How well do first-principles methods describe BiI3-type ErI3?

Density
- calculated, rev-vdW-DF2: 5.55 g/cm³
- calculated, optB86b-vdW: 5.57 g/cm³
- calculated, r²SCAN+rVV10: 5.48 g/cm³
- experiment: 5.5 g/cm³ (hexagonal, 298 K)

Formation energy
- calculated, rev-vdW-DF2: -1.399 eV/atom
- calculated, optB86b-vdW: -1.401 eV/atom
- calculated, r²SCAN+rVV10: -1.597 eV/atom
- experiment: -586.2 kJ/mol, or -1.519 eV/atom (formation enthalpy, 298 K)
- experiment: -140 kcal/mol, or -1.518 eV/atom (formation enthalpy, 298 K)
- experiment: -586 kJ/mol, or -1.52 eV/atom (formation enthalpy, hexagonal)
- experiment: -146.5 kcal/mol, or -1.588 eV/atom (formation enthalpy, 298 K)